Computed values

compound & symmetry & functional & shear modulus [GPa] & Young's modulus [GPa] \\
\hline
tetragonal GdAg$_{8}$CuHg$_{14}$Ga$_{8}$S$_{32}$ & P$\bar{4}$ & r2SCAN meta-GGA & 16 & 45 \\
B20 PtAl & - & r2SCAN meta-GGA & 84 & 221 \\
cubic Ac$_{4}$AsSe$_{3}$ & Pm$\bar{3}$m & r2SCAN meta-GGA & 35 & 89 \\
tetragonal Na$_{3}$Ga$_{3}$SiSe$_{8}$ & P4/nbm & r²SCAN+rVV10 & 14 & 35 \\